Formula  Space group  Case  Method  Remark  Vacuum work function [eV]
(1 1 0)-oriented RhCo2Ni2Al5 surface  P4/mmm  8.1-Å-thick slab  r²SCAN  -  4.86
(0001)-oriented Pd2Ag7 surface  P-31m  20.8-Å-thick slab  PBEsol  -  4.61
(10-10)-oriented Y2Ir3Ga surface  P63/mmc  14.2-Å-thick slab  PBEsol  -  3.57
(1 0 1)-oriented Lu2Cu2In surface  P4/mbm  9.8-Å-thick slab  r²SCAN  -  3.31
(1 0 0)-oriented ThAsS surface  P4/nmm  9.9-Å-thick slab  TM  -  4.03
W2Al5  P4/mbm  (100) surface, 18.2 Å film  HISS  -  4.73
(11-20)-oriented Mg4Pd3Au surface  R-3m  11.2-Å-thick slab  GAM  -  3.94
TaPt2  Immm  (110) surface, 11.4 Å film  HSE06  -  4.90
(10-10)-oriented Sc4PtCu2Ga surface  R-3m  6.6-Å-thick slab  rev-vdW-DF2  -  3.53
(0 1 0)-oriented IrNi5 surface  Cm  7.6-Å-thick slab  HSE06  doubtful  4.24
(1 1 0)-oriented LaYInGa surface  F-43m  10.5-Å-thick slab  HSE06  -  3.21
Ta2BSe2  R-3m  two-dimensional structure, 2L  rVV10  -  5.30
(1 0 0)-oriented Ba3Al2Sn2 surface  Immm  6.9-Å-thick slab  r²SCAN  -  2.66
(11-20)-oriented TaNb2C2 surface  R-3m  9.4-Å-thick slab  rev-vdW-DF2  -  3.75
MnP-type ZrTe  Pnma  (110) surface, 6.7 Å film  r²SCAN  doubtful: the cells may differ in a second way, such as a distortion that only some of them made, so their differences needn't come from the stated change  3.70
(1 0 0)-oriented MgRu2Ge2 surface  I4/mmm  6.3-Å-thick slab  r2SCAN+SOC  -  4.47
(1 0 0)-oriented SrPdNiSb2 surface  P4/nmm  9.0-Å-thick slab  r²SCAN  -  3.90
(1 0 1)-oriented Sr4SnP surface  P4/mmm  17.4-Å-thick slab  MS-B86bl  -  1.82
Sn4SbP2  R-3m  (10-11) surface, 3.5 Å film  PBEsol  -  4.27
(1 1 0)-oriented Pd4AuZn5 surface  P4/mmm  6.1-Å-thick slab  HSE06  -  4.45
(1 0 0)-oriented SrIrNiSb2 surface  P4/nmm  6.8-Å-thick slab  HSE06  -  3.79
(10-10)-oriented BaAu5 surface  P6/mmm  8.0-Å-thick slab  r2SCAN+rVV10  -  4.43
(0 0 1)-oriented Ti2NbAl9 surface  Immm  17.2-Å-thick slab  r²SCAN  -  4.44
Ti4Al3  -  (0001)-oriented slab, thickness ~11 Å, In replacing the outermost Al atoms  PBEsol  -  4.44
(10-11)-oriented Ti6Ni7 surface  R-3m  4.0-Å-thick slab  PBEsol  -  4.12
Pd5Ag  -  (010)-oriented slab, thickness ~12 Å, Ni replacing the outermost Pd atoms  HSE06  -  4.07
(11-20)-oriented MgYAu4Zn2 surface  R-3m  4.5-Å-thick slab  HSE06  -  4.01
Au3Cu2  C2/m  (001) surface, 4.5 Å film  BEEF-vdW  doubtful: the k-mesh, or the interpolation on it, may be too coarse  4.84
(1 0 0)-oriented Ti4VGe3 surface  I4/mcm  9.9-Å-thick slab  r²SCAN  -  4.08
(1 0 0)-oriented NbSiSb surface  P4/nmm  5.4-Å-thick slab  AM05  -  4.18
(1 1 0)-oriented ScRu2Bi surface  Fm-3m  4.5-Å-thick slab  r²SCAN  -  3.46
V4WRu  -  (110) film, about 8 Å thick, with Fe for the outermost Ru  r²SCAN  -  4.74